{"formula": "zinc-blende GaN(110) surface", "case": "t_film = 11.1 Å", "xc": "Tersoff (force field)", "surface energy γ [J m-2]": 2.04}